Calculated properties

CoTiF6 (Fm-3m), -4.5% biaxial strain in the (001) plane
functional: MACE-MPA-0 (machine-learned potential)
remark: not the ground state
energy relative to the unstrained cell: 46.45 meV/atom
mean in-plane stress, positive in tension: -12.20 GPa